{"formula": "low-cristobalite SiO2 (101) facet terminated by single silanols at 4.9/nm²", "case": "surface O atom (bonded to H and Si, and to Ta of the adsorbate; level with the adsorbate-free surface's top heavy atom) beside the adsorbed product of the step O-TaCl4* + AlMe3 → O-TaMeCl3* + AlMe2Cl (earlier: TaCl5 binds at O-H and loses Cl as HCl), coverage 0.61 per nm²", "xc": "r²SCAN on r²SCAN+rVV10 geometries", "remark": "the product may have lower forms", "ground-state Bader charge of O [e]": -1.45, "atoms-in-molecules (AIM) charge on O with the core vacancy present and its charge counted [e]": -0.87}
{"formula": "bare monoclinic HfO2(-111)", "case": "O atom (in C5HF6O2; bonded to C, and to Hf of the surface; one of 2 alike) of reacted hexafluoroacetylacetone (enol) (split into C5HF6O2 (on Hf) and H (on O)), coverage 0.76 per nm²", "xc": "r²SCAN on r²SCAN+rVV10 geometries", "remark": "other products may be lower", "ground-state Bader charge of O [e]": -1.20, "spread of initial-state O 1s binding-energy shifts over like sites (maximum minus minimum) [eV]": 0.09}